We ran PET-OMat-S (machine-learned potential) on Al₅P₃Sb₂ (R3m, #160) (remark: without LO-TO splitting) and found that its highest zone-center phonon is 428 cm-1.